r2SCAN molecular dynamics run on rearranged form of bare monoclinic HfO2(001), then modified (O replaced by 2 F: 11.4 per nm²), recoil ejection of HfF4 from the surface, kick along the outward normal to the group HfF4 as a whole with ligands that it shared with its neighbours, which has 2 Hf-O, 1 Hf-F and 4 F-Hf bonds to the surface and whose Hf lies 1.22 Å below the highest atom, 1.06 nm² cell at 0 K, one trajectory after a recoil of 19.1 eV (remark: may be off, as the trajectory didn't conserve energy well) finished: Δz of HfF4 at 363.11 fs = 6.53 Å, Δz of HfF4 at 410.8 fs = 7.03 Å, Δz of HfF4 at 456.25 fs = 7.52 Å